Relaxed structures from a DFT study of the aqueous cleavage of the Si-O bond of Si(OH)3-OSn(OH)3 (a cluster model of a silicate of Sn) by H3PO4; 3 further explicit waters

They can include metastable forms and fragments. Learned potentials proposed many of the starting structures.

An intermediate (15 H, 14 O, 1 P, 1 Si and 1 Sn atoms, singlet), relaxed in B3LYP-D4 in a continuum of water:
32
pbc="F F F"
O -1.34 -2.757 -1.943
Sn -0.712 -1.354 -0.661
O 1.245 -1.249 -1.632
O -1.419 0.071 -2.187
O -0.179 0.228 0.398
Si 0.309 1.778 0.259
O -1.055 2.209 -0.781
O 1.415 2.247 -0.899
O -0.127 2.867 1.439
O 2.973 -0.589 0.133
P 2.541 -0.046 1.467
O 1.712 -1.122 2.274
O 3.788 0.233 2.423
O 1.842 1.309 1.426
O -2.69 -1.135 0.192
O -0.031 -2.495 0.884
O -3.387 1.335 0.281
H -1.093 -3.641 -1.626
H 1.981 -1.014 -0.957
H -1.305 1.006 -1.802
H -0.949 0.043 -3.038
H 2.338 2.154 -0.626
H 0.467 2.863 2.204
H 1.518 -2.055 -2.101
H -1.039 3.098 -1.164
H 4.357 -0.542 2.571
H -3.014 -0.161 0.257
H -3.386 -1.645 -0.256
H 0.236 -3.389 0.619
H 1.056 -1.675 1.726
H -3.485 1.658 1.19
H -2.567 1.772 -0.072

An intermediate (15 H, 14 O, 1 P, 1 Si and 1 Sn atoms, singlet), relaxed in B3LYP-D4 in a continuum of water:
32
pbc="F F F"
O 1.339 -2.731 -2.242
Sn 0.459 -1.445 -0.994
O 2.182 -1.357 0.23
O 1.286 0.247 -2.085
O -0.455 0.099 0.089
Si -0.147 1.775 0.914
O 0.197 3.323 1.562
O 1.201 1.833 -0.088
O -1.676 2.144 0.32
O -0.723 -1.461 2.704
P 0.344 -0.346 3.108
O 0.265 -0.145 4.583
O 1.708 -0.729 2.549
O -0.131 1 2.402
O -2.374 1.095 -2.12
O -0.461 -2.654 0.339
O -1.299 -1.229 -2.231
H -2.175 1.496 -1.236
H 2.897 -0.787 -0.101
H 2.168 0.088 -2.464
H 1.366 1.002 -1.409
H 1.746 2.627 0.024
H -1.963 3.048 0.52
H -1.344 -0.202 0.336
H -0.195 3.502 2.428
H 1.974 -1.067 1.258
H 0.773 -2.936 -3.004
H -3.341 1.066 -2.183
H -0.1 -3.554 0.338
H -0.583 -1.925 1.824
H -1.746 -0.299 -2.205
H -1.192 -1.478 -3.166

An intermediate (15 H, 14 O, 1 P, 1 Si and 1 Sn atoms, singlet), relaxed in B3LYP-D4 in a continuum of water:
32
pbc="F F F"
O -2.11 1.814 2.689
Sn -0.572 1.047 1.65
O 0.763 2.497 2.037
O -1.249 2.112 -0.139
O 0.855 0.173 0.255
Si 1.171 -1.425 -0.258
O 1.813 -1.678 1.527
O 0.026 -2.561 0.092
O 2.698 -1.813 -0.741
O -0.664 1.036 -2.429
P -0.735 -0.475 -2.397
O -1.871 -1.051 -1.58
O -0.844 -0.93 -3.926
O 0.624 -1.092 -1.899
O -2.03 -0.396 0.897
O 0.143 -0.377 2.933
O 1.736 1.866 -1.455
H -1.801 2.53 3.267
H 1.665 2.211 1.824
H -2.198 2.323 -0.12
H -1.054 1.697 -1.05
H -0.693 -2.614 -0.559
H 2.821 -1.809 -1.701
H 1.237 0.888 -0.376
H 1.968 -2.598 1.798
H -0.908 -1.891 -4.055
H -2.001 -0.64 -0.101
H -2.026 -1.238 1.385
H -0.559 -0.881 3.374
H 1.166 -1.252 2.206
H 1.693 2.777 -1.125
H 0.937 1.752 -2.024

The reactants' complex (15 H, 14 O, 1 P, 1 Si and 1 Sn atoms, singlet), relaxed in B3LYP-D4 in a continuum of water:
32
pbc="F F F"
O 1.42 -2.864 -1.521
Sn 0.525 -1.347 -0.563
O 2.254 -0.079 -0.641
O 0.143 -0.471 -2.577
O -0.62 0.119 0.175
Si -1.336 1.501 -0.211
O -0.812 1.848 -1.747
O -1.046 2.681 0.856
O -2.976 1.335 -0.362
O 2.795 1.047 1.51
P 1.867 1.288 2.681
O 1.11 -0.04 3.077
O 2.75 1.492 4.015
O 0.919 2.449 2.547
O -1.287 -2.5 -0.753
O 0.928 -1.917 1.339
O -3.462 -1.236 -1.312
H 2.359 -2.665 -1.665
H 2.255 0.583 -1.353
H -0.259 0.44 -2.502
H -0.436 -1 -3.153
H -0.269 2.582 1.49
H -3.53 1.525 0.41
H 2.461 0.421 0.263
H -1.22 2.566 -2.254
H 3.139 2.38 4.087
H -1.224 -3.283 -1.326
H -2.145 -1.997 -1.002
H 1.621 -2.595 1.387
H 1.083 -0.782 2.374
H -3.622 -1.176 -2.267
H -3.385 -0.304 -1.002
